Simulation summary

According to ωB97M-V/C-PCM//B3LYP-D4 with no outer waters and a literature proton hydration energy, the aqueous half-reaction [MoO(OH)3(H2O)] + H2O + e⁻ ⇌ [Mo(OH)5(H2O)]⁻ (remark: the same calculation in ωB97M-V/SMD missed its lab check) has an E°_red (vs. SHE) of -0.90 V.